Simulation summary

Compound; Symmetry; Functional; E_form [eV atom⁻¹]; lab value
Y₆Cu₂Au; Immm, #71; r2SCAN meta-GGA; -0.3; -
BaMgPt₂Al; I4̄m2, #119; r2SCAN meta-GGA; -0.9; -
NaMgSnCl₆; P3̄1c, #163; r2SCAN+rVV10; -1.7; -
Ag₂HgSn₂Br₆; P1̄, #2; r2SCAN+rVV10; -0.6; -
Co5Al; C2/m; r2SCAN meta-GGA; -0.1; -
YCoSn; P6̄2m, #189; r2SCAN meta-GGA; -0.4; -
ZnNiF5; P21/c; r2SCAN+U; -2.1; -
Zr₉O₂N₄; P3̄c1, #165; r2SCAN meta-GGA; -1.8; -
AmOBr; P4/nmm, #129; r2SCAN meta-GGA; -2.8; formation enthalpy = -887 kJ/mol (298 K)
Sr₂Ca₃Mg; Cmmm, #65; r2SCAN meta-GGA; 0.0; -
Rb₂MgBrCl₃; Immm, #71; r2SCAN+rVV10; -2.2; -
Pd₈AgGe₂; Immm, #71; r2SCAN meta-GGA; -0.3; -